formula, space group, measured, method, n_max − n_min, index of refraction (n)
PtSe2 (platinum diselenide), "R-3m, no. 166", -, "HSE06+D3, of the electrons alone, at long wavelengths", 1.367, 3.456
Zr7Ca2O16, "P1, no. 1", -, "r2SCAN, of the electrons alone, at long wavelengths", 0.055, 2.134
SnGa2ZnN4, "Pc, no. 7", -, "r2SCANh, of the electrons alone, at long wavelengths", 0.046, 2.391
ZnWO4, P2/c, "refractive index = 2.19 (single crystal, at 633 nm)", "r2SCANh, of the electrons alone, at long wavelengths", 0.148, 2.145
GdFeO3 (gadolinium orthoferrite), "R3c, no. 161", -, "HSE06, on the structure from r2SCAN+U, of the electrons alone, at long wavelengths", 0.082, 2.254
Bi2O3, R-3c, "Bi2O3 (α (bismite), P21/c): refractive index = 2.42 (at 589 nm)", "r2SCANh, of the electrons alone, at long wavelengths", 0.002, 2.426
Rb3HgO5P, "Cm, no. 8", -, "r2SCAN, of the electrons alone, at long wavelengths", 0.130, 1.523
NbTiCdLiO6, "Pc, no. 7", -, "HSE06, of the electrons alone, at long wavelengths", 0.132, 2.229
orthorhombic TiGd2O5, -, -, "HSE06, on the structure from r2SCAN, of the electrons alone, at long wavelengths", 0.021, 1.988
ramsdellite titanium dioxide, "Pnma, no. 62", "TiO2 (phase not stated): refractive index = 2.584 (single crystal); TiO2 (rutile, P42/mnm): size of the birefringence = 0.287 (visible)", "B3LYP, of the electrons alone, at long wavelengths", 0.388, 2.272
chalcopyrite cadmium silicon arsenide, -, -, "HSEsol, of the electrons alone, at long wavelengths", 0.017, 3.268
CaMgZn2O4, Pmn21, -, "r2SCAN, of the electrons alone, at long wavelengths", 0.051, 1.874
GeSi2O6, "C2, no. 5", -, "r2SCAN, of the electrons alone, at long wavelengths", 0.018, 1.595
ScMoB2O6, "R-3, no. 148", -, "HSE06, on the structure from r2SCAN+U, of the electrons alone, at long wavelengths", 0.093, 1.932
rhombohedral AlBiO3, -, -, "r2SCANh, of the electrons alone, at long wavelengths", 0.054, 2.270
Sn2LiKTe3, "P63/mmc, no. 194", -, "r2SCANh, of the electrons alone, at long wavelengths", 0.726, 3.097